Computed values

Nb5NiAuAl in Fmmm, no. 69 by DFT (r2SCAN) => magnetic moment 0.0 μB per atom
SmTlPb2 in Cmcm, no. 63 by DFT (r2SCAN) (remark: 4f moments left out) => magnetic moment 0.0 μB per atom
Rb2P3 in Fmmm, no. 69 by LAK => magnetic moment 0.0 μB per atom
DyTiO3Cl in C2/m by DFT (r2SCAN) (remark: 4f moments left out) => magnetic moment 0.0 μB per atom
Ba2ReTcO6 in Fm-3m, no. 225 by hybrid DFT (HSE06) => magnetic moment 0.0 μB per atom
Na2LiBr3 in Cmc21, no. 36 by DFT-PBE => magnetic moment 0.0 μB per atom
MnBr2·2H2O in C2/m, no. 12 by r²SCAN+U+rVV10 => magnetic moment 0.0 μB per atom
molybdenum tetrachloride in Immm, no. 71 by r²SCAN+rVV10 => magnetic moment 0.2 μB per atom
WReNi2Ir2 in P21/m, no. 11 by DFT (r2SCAN) => magnetic moment 0.0 μB per atom
CuZn2(AsO4)2 in P-1 by DFT-PBE => magnetic moment 0.0 μB per atom
Cs2CuO2 in Immm by r²SCAN+rVV10 => magnetic moment 0.0 μB per atom
SrIr2In3 in P6/mmm, no. 191 by DFT (r2SCAN) => magnetic moment 0.0 μB per atom
HgAu2Se2 in P21/m, no. 11 by r²SCAN+rVV10 => magnetic moment 0.0 μB per atom
Sr2MnO4 in I4/mmm, no. 139 by r²SCAN+rVV10 => magnetic moment 0.0 μB per atom
TlTaB2O6 in Ama2 by DFT (r2SCAN) => magnetic moment 0.0 μB per atom
K2AgBi in Cmcm, no. 63 by HSEsol => magnetic moment 0.0 μB per atom